First-principles data

DFT-r2SCAN predicts that hexagonal Ni₃Cd (P6₃/mmc) has a D_calc of 9.481 g/cm³, a mean distance to the closest neighbouring atom of 2.501 Å, a lattice constant a of 5.276 Å, a lattice parameter c of 4.192 Å and a mean separation ⟨d⟩ between nickel and its 12 closest neighbors of 2.605 Å.

DFT-r2SCAN predicts that monoclinic TaVNi₆ (P2₁/m) (superlattice with a 2 + 2 repeat) has a D_calc of 10.56 g/cm³, a mean distance to the closest neighbouring atom of 2.472 Å, a lattice constant a of 4.427 Å, a unit cell dimension b of 5.003 Å, a lattice parameter c of 8.296 Å and a conventional unit-cell parameter β of 90.02 °.

DFT-HSE06 gives tetragonal ordered ZnS₀.₅Te₀.₅ (I4̄2d) a D_calc of 5.006 g/cm³, a mean distance to the closest neighbouring atom of 2.442 Å, a lattice constant a of 5.784 Å, a lattice parameter c of 11.52 Å and a mean separation ⟨d⟩ between zinc and its 4 closest neighbors of 2.508 Å.

DFT-r2SCAN gives MgCoPtSi2 (Amm2) (2 + 2 superlattice) a D_calc of 7.340 g/cm³, a mean distance to the closest neighbouring atom of 2.421 Å, a lattice constant a of 16.98 Å, a unit cell dimension b of 6.678 Å, a lattice parameter c of 5.339 Å and a mean separation ⟨d⟩ between platinum and its 4 closest neighbors of 2.421 Å.

DFT-r2SCAN gives orthorhombic Hf₂ZnN (Cmcm) a D_calc of 12.11 g/cm³, a mean distance to the closest neighbouring atom of 2.295 Å, a lattice constant a of 3.225 Å, a unit cell dimension b of 16.96 Å, a lattice parameter c of 4.375 Å and a mean separation ⟨d⟩ between hafnium and its 2 closest neighbors of 2.217 Å.

HSE06+D3 predicts that trigonal BaAt₂ (P3̄m1) has a D_calc of 5.495 g/cm³, a mean distance to the closest neighbouring atom of 3.536 Å, a lattice constant a of 5.177 Å, a lattice parameter c of 7.256 Å and a mean separation ⟨d⟩ between barium and its 6 closest neighbors of 3.536 Å.

r2SCAN+D3(BJ) predicts that trigonal ordered ZrTaSe₀.₅S₀.₅Te₃ (P3m1) (superlattice with a 1 + 1 repeat) has a D_calc of 7.223 g/cm³, a mean distance to the closest neighbouring atom of 2.754 Å, a lattice constant a of 3.772 Å, a lattice parameter c of 26.51 Å, a mean separation ⟨d⟩ between selenium and its 3 closest neighbors of 2.667 Å and a mean separation ⟨d⟩ between sulfur and its 3 closest neighbors of 2.553 Å.

DFT-PBEsol predicts that defect chalcopyrite HgGa₂S₄ has a D_calc of 5.005 g/cm³, a mean distance to the closest neighbouring atom of 2.322 Å, a lattice constant a of 5.511 Å, a lattice parameter c of 10.23 Å and a mean separation ⟨d⟩ between gallium and its 4 closest neighbors of 2.287 Å. Experimentally, it has a density of 5 g/cm³ (defect chalcopyrite) and a = 5.507, c = 10.23 Å (defect chalcopyrite, 298 K).

DFT-r2SCAN gives hexagonal Ti₁₀VCr (P6̄2m) (superlattice with a 1 + 1 repeat) a D_calc of 4.753 g/cm³, a mean distance to the closest neighbouring atom of 2.837 Å, a lattice constant a of 5.050 Å, a lattice parameter c of 9.200 Å, a mean separation ⟨d⟩ between vanadium and its 12 closest neighbors of 2.870 Å and a mean separation ⟨d⟩ between chromium and its 12 closest neighbors of 2.877 Å.

DFT-r2SCAN gives rhombohedral Ti₂Ta₂Ru₂Co₃Ni₃ (R3m) (superlattice with a 2 + 2 repeat) a D_calc of 10.77 g/cm³, a mean distance to the closest neighbouring atom of 2.502 Å, a lattice constant a of 4.716 Å, a lattice parameter c of 48.62 Å, a mean separation ⟨d⟩ between cobalt and its 6 closest neighbors of 2.380 Å and a mean separation ⟨d⟩ between nickel and its 6 closest neighbors of 2.391 Å.

DFT-PBEsol gives cubic UNi₄Sn (F4̄3m) a D_calc of 11.78 g/cm³, a mean distance to the closest neighbouring atom of 2.589 Å, a lattice constant a of 6.936 Å and a mean separation ⟨d⟩ between nickel and its 6 closest neighbors of 2.452 Å. Experiment gives it a = 6.984 Å (MgCu4Sn type).

DFT-r2SCAN predicts that orthorhombic YLuBiO₂ (Cmmm) (superlattice with a 1 + 1 repeat) has a D_calc of 8.531 g/cm³, a mean distance to the closest neighbouring atom of 2.458 Å, a lattice constant a of 5.421 Å, a unit cell dimension b of 13.37 Å, a lattice parameter c of 5.424 Å and a mean separation ⟨d⟩ between yttrium and its 4 closest neighbors of 2.226 Å.